DFT results

Task: estimate the r2SCAN+rVV10 result for Ga2Mg3Br8 (space group C2/m, #12).
Answer: field gradient Vzz (Ga) -1.48 ×10²¹ V/m², field gradient's asymmetry (Ga) 0.04, quadrupole coupling size (Ga) 6.14 MHz and highest NQR line (Ga) 3.07 MHz

Q: What does r2SCAN give for Mg4MnPt5 (space group P4/mmm)?
A: The field gradient Vzz (Mn) is -2.21 ×10²¹ V/m², the field gradient's asymmetry (Mn) is 0.00, the quadrupole coupling size (Mn) is 17.6 MHz and the highest NQR line (Mn) is 5.29 MHz.

Q: What does r2SCAN give for Ag3Sb3O14P2 (space group P21/c, #14)?
A: The field gradient Vzz (P) is -3.01 ×10²¹ V/m² and the field gradient's asymmetry (P) is 0.45.

Q: What does r2SCAN give for PtB (platinum monoboride) (space group R-3m, #166)?
A: The field gradient Vzz (B) is -0.69 ×10²¹ V/m², the field gradient's asymmetry (B) is 0.00, the quadrupole coupling size (B) is 0.682 MHz and the highest NQR line (B) is 0.341 MHz.